Computed values

| crystal | symmetry | method | formation energy per atom [eV/atom] |
|---|---|---|---|
| CsK₂I₃ | P3̄m1 | HSE06 hybrid DFT | -1.70 |
| Hf₃TaN₃ | R3m | r²SCAN+D3(BJ)-ATM | -1.44 |